Computed values

Rh2LaCa [P4/mmm, tetragonal] by DFT-PBEsol -> room-temperature resistivity 17.5 micro-ohm cm